La3InTe6 (Cmc2_1, #36), (010) surface plane, terminated by 2 Te over Te, from the bulk band edges | r²SCAN+rVV10 | ionization potential: 5.51 eV
antimony(III) sulfide (Sb2S3) (P-1, #2), (001) surface plane, terminated by S over S and Sb, from the bulk band edges | r²SCAN+rVV10 | ionization potential: 5.60 eV
Sc2CF2 (R-3m, #166), (0001) surface plane, terminated by F over Sc, from the bulk band edges | r²SCAN+rVV10 | ionization potential: 4.98 eV
strontium thioaluminate (SrAl2S4) (Cccm, #66), (011) surface plane, terminated by 2 S over Al, from the bulk band edges | r²SCAN | ionization potential: 6.94 eV
Y2ScN3 (Immm, #71), (101) surface plane, terminated by YN over ScN, from the bulk band edges | r²SCAN | ionization potential: 3.27 eV
potassium amidozincate (K2Zn(NH2)4) (P-1, #2), (001) surface plane, terminated by H over H, from the bulk band edges | HSE06 | ionization potential: 4.82 eV
tricalcium diborate (Ca3(BO3)2) (R-3c, #167), (01-12) surface plane, terminated by O over Ca, from the bulk band edges | HSE06 | ionization potential: 6.69 eV
B1 magnesium selenide, (100) surface plane, terminated by MgSe over MgSe, from the bulk band edges | r²SCAN | ionization potential: 5.43 eV
Ca4SiN4 (P2_1/c, #14), (10-1) surface plane, terminated by Si over N, from the bulk band edges | HSE06 | ionization potential: 4.36 eV
tetragonal thallium monosulfide (I4/mcm, #140), (301) surface plane, terminated by S over 2 Tl, from the bulk band edges | HSE06 | ionization potential: 5.00 eV
alpha-MnMoO4-type chromium orthovanadate, (010) surface plane, terminated by 2 O (out of 6 O) over Cr, half a plane of V, 4 O (out of 6 O) and Cr2V2O4, from the bulk band edges | HSE06 | ionization potential: 7.73 eV
CaIn2HfO6 (R3), (01-12) surface, ending in O over O and 2 In, from the bulk band edges | r²SCAN | ionization potential: 6.58 eV
La2ZnIrO6 (P2_1/c, #14), (010) surface plane, terminated by half a plane of O over half a plane of O, La, O, ZnIr, O, La, 2 O, 2 O and La, from the bulk band edges | HSE06 | ionization potential: 4.95 eV
CuBSeS (Cc, #9), (20-1) surface plane, terminated by Se over B, from the bulk band edges | HSE06 | ionization potential: 5.52 eV
BaLaCuO3 (Cmcm), (100) surface, ending in BaLaCuO3 over BaLaCuO3, from the bulk band edges | HSE06 | ionization potential: 4.34 eV
copper metagermanate (CuGeO3) (R-3, #148), (10-11) surface plane, terminated by Cu over 2 O, from the bulk band edges | HSE06 | ionization potential: 7.75 eV
Ba2SrWO6 (C2/m, #12), (11-1) surface plane, terminated by O over SrWO2, from the bulk band edges | r²SCAN | ionization potential: 5.50 eV
BaLa2Te4 (Cmcm, #63), (001) surface plane, terminated by half a plane of BaTe over Te, from the bulk band edges | r²SCAN+rVV10 | ionization potential: 5.34 eV
CoTa2O6 (P42/mnm), (110) surface, ending in 2 O over O, from the bulk band edges | r²SCAN+U | ionization potential: 7.58 eV
RbMg(CO3)F (P-62m), (11-20) surface, ending in 2 Rb over 2 O, from the bulk band edges | HSE06 | ionization potential: 5.36 eV
kyawthuite (BiSbO4) (C2/c), (11-1) surface, ending in O over Bi and O, from the bulk band edges | HSE06 | ionization potential: 7.25 eV
CrPSe3S (C2/m, #12), (11-1) surface plane, terminated by Se over Se, P and Cr, from the bulk band edges | r²SCAN+rVV10 | ionization potential: 5.85 eV
LiMg4Ru2H13 (P6_3/mmc, #194), (10-10) surface plane, terminated by half a plane of Mg4H6 over 4 H, from the bulk band edges | HSE06 | ionization potential: 6.00 eV
Mg3Se2S (Cc), (010) surface, ending in Mg2Se2 over Mg2SeS, from the bulk band edges | HSE06 | ionization potential: 6.93 eV